First-principles data

LiN$_2$ (space group P6$_3$/mmc, hexagonal), (10$\bar{1}$0) face
functional: r2SCAN+rVV10
surface energy: 0.57 J/m2

La3Pt4Zn7 (space group Immm), (012) surface
functional: r2SCAN
surface energy: 1.10 J/m2

CaNi$_2$F$_6$ (space group P$\bar{3}$1m, trigonal), (2$\bar{1}$$\bar{1}$2) face
functional: r2SCAN
surface energy: 0.71 J/m2

Nb$_2$Fe$_3$Al (space group P6$_3$/mmc, hexagonal), (10$\bar{1}$0) face
functional: r2SCAN
surface energy: 2.62 J/m2

trirutile Cr$_2$TeO$_6$, (211) face
functional: r2SCAN+U
surface energy: 1.54 J/m2

TiPtZn2 (space group Fm-3m), (110) surface
functional: r2SCAN
surface energy: 1.60 J/m2

Cu$_6$Al$_5$ (space group Cm, monoclinic), (11$\bar{1}$) face
functional: r2SCAN
surface energy: 1.45 J/m2

inverse perovskite Ba$_3$PbO (space group Pm$\bar{3}$m, cubic), (210) face
functional: r2SCAN+rVV10
surface energy: 0.76 J/m2

strontium diselenite (space group P$\bar{1}$, triclinic), (010) face
functional: r2SCAN
surface energy: 0.28 J/m2

Sn3SbSe6 (space group P21/m), (10-3) surface
functional: r2SCAN+rVV10
remark: perhaps lowered by a distortion
surface energy: 0.23 J/m2

YbAgS$_2$ (space group I4$_1$/amd, tetragonal), (100) face
functional: r2SCAN+rVV10
surface energy: 0.74 J/m2

MgCd$_3$S$_4$ (space group P$\bar{4}$3m, cubic), (100) face
functional: r2SCAN
surface energy: 0.66 J/m2

Ir2Ga5 (space group C2/c), (20-1) surface
functional: r2SCAN
surface energy: 1.01 J/m2

Y$_2$Cu$_2$Zn (space group Immm, orthorhombic), (112) face
functional: r2SCAN
surface energy: 1.19 J/m2

CaGe4O9 (space group P321), (11-21) surface
functional: r2SCAN
surface energy: 0.75 J/m2

SrGd$_2$BeO$_5$ (space group Pna2$_1$, orthorhombic), (210) face
functional: r2SCAN
surface energy: 1.27 J/m2

La$_5$Si$_3$ (space group P6$_3$/mcm, hexagonal), (0001) face
functional: LDA
surface energy: 0.87 J/m2

CuZnS$_2$ (space group I$\bar{4}$2d, tetragonal), (211) face
functional: r2SCAN
surface energy: 0.61 J/m2

Sillén-type BaBiO$_2$Br (space group Cmcm, orthorhombic), (130) face
functional: r2SCAN
surface energy: 0.38 J/m2

HgAl$_2$O$_4$ (space group Fd$\bar{3}$m, cubic), (100) face
functional: r2SCAN
surface energy: 0.94 J/m2

Mg$_5$Au$_4$Ge (space group P4/mmm, tetragonal), (001) face
functional: r2SCAN
surface energy: 0.81 J/m2

parkerite-type Rh$_3$Bi$_2$S$_2$, (001) face
functional: r2SCAN+rVV10
surface energy: 0.39 J/m2

Ca$_2$CdAs$_2$ (space group Cmc2$_1$, orthorhombic), (011) face
functional: r2SCAN+rVV10
remark: may be polar
surface energy: 0.93 J/m2

BaAg$_3$Te$_3$ (space group P6$_3$/m, hexagonal), (30$\bar{3}$1) face
functional: r2SCAN
surface energy: 0.33 J/m2

Ra$_4$CaHf$_5$O$_{15}$ (space group R$\bar{3}$m, rhombohedral), (01$\bar{1}$2) face
functional: r2SCAN
surface energy: 1.25 J/m2

BaAg2SiS4 (space group I-42m), (101) surface
functional: r2SCAN
surface energy: 0.49 J/m2

ZnBeSi$_2$N$_4$ (space group I$\bar{4}$, tetragonal), (112) face
functional: r2SCAN+rVV10
remark: may be polar
surface energy: 3.26 J/m2

orthorhombic lanthanum indate (space group Pnma, orthorhombic), (100) face
functional: r2SCAN
surface energy: 1.16 J/m2

Y$_4$PbS$_2$ (space group Cmcm, orthorhombic), (131) face
functional: r2SCAN
surface energy: 0.91 J/m2

Ag$_2$HgSiTe$_3$Se (space group Cm, monoclinic), (001) face
functional: r2SCAN+rVV10
remark: may be polar
surface energy: 0.62 J/m2

Sc$_5$Te$_4$ (space group I4/m, tetragonal), (110) face
functional: r2SCAN
surface energy: 0.36 J/m2

perovskite gadolinium scandate, (001) face
functional: r2SCAN
surface energy: 1.46 J/m2